r2SCAN+rVV10 run on melt-quenched amorphous As12Sb31Te5Se52 (at.%) (remark: a learned potential made the glass) finished: average As Born effective charge Z* = 1.30 e, average Sb Born effective charge Z* = 3.08 e, average Se Born effective charge Z* = -1.98 e, average Te Born effective charge Z* = -1.58 e
r2SCAN+rVV10 run on melt-quenched amorphous B49H30N21 (mass density 2.272 g cm⁻³) (remark: a learned potential made the glass) finished: average B Born effective charge Z* = 0.84 e, average H Born effective charge Z* = -0.02 e, average N Born effective charge Z* = -1.99 e